First-principles data

According to harmonic transition-state theory on r2SCAN+rVV10//rev-vdW-DF2, the RhH(CO)₂* + H* → Rh(CO)₂* + H₂* step on the (111) surface of Rh (remark: the same calculation in rev-vdW-DF2 missed its lab check on barriers; the barrier may be too low, as DFT didn't follow the whole path; the slab's lower magnetic state isn't used) has a log10(kf/s⁻¹) at 200 °C, per site at unit coverages of 1.0, a log10(kf/s⁻¹) at 300 °C, per site at unit coverages of 3.6, a log10(kf/s⁻¹) at 400 °C, per site at unit coverages of 5.5 and a log10 of the reverse rate constant in s⁻¹ at 300 °C, per site at unit coverages of 6.8. At the harmonic transition-state theory on optB88-vdW//rev-vdW-DF2 level, the decomposition of surface-bound CHOH to surface-bound HCO and hydrogen adatom on Cu(111) (remark: the same calculation in rev-vdW-DF2 missed its lab check on barriers) shows a log10 of the rate constant of the forward reaction in s⁻¹ at 200 °C of 7.8, a log10 of the rate constant of the forward reaction in s⁻¹ at 300 °C of 8.7, a log10 of the rate constant of the forward reaction in s⁻¹ at 400 °C of 9.4 and a log10 of the reverse rate constant in s⁻¹ at 300 °C, per site at unit coverages of 5.8.